r2SCAN+rVV10 gives (Ga, V):ZrO<sub>2</sub>, antipolar orthorhombic Pbca, Ga/(all cations) = 6.25%, V/(all cations) = 6.25% (zero pressure, one Zr<sub>28</sub>Ga<sub>2</sub>V<sub>2</sub>O<sub>64</sub> SQS) an effective coordination number of gallium of 5.7, a mean bond length around Ga of 2.032 Å, an effective coordination number of zirconium of 6.8, a mean bond length around Zr of 2.143 Å, an effective coordination number of vanadium of 5.2 and a mean bond length around V of 1.904 Å.

r2SCAN+rVV10 predicts that rock salt-type GaN:Be,Zr (25% Be, 25% Zr, relative to all cations) (zero pressure, one Ga<sub>24</sub>Be<sub>12</sub>Zr<sub>12</sub>N<sub>48</sub> SQS) has an effective coordination number of gallium of 5.0, a mean bond length around Ga of 2.071 Å, an effective coordination number of zirconium of 5.3, a mean bond length around Zr of 2.175 Å, an effective coordination number of beryllium of 3.0 and a mean bond length around Be of 1.713 Å.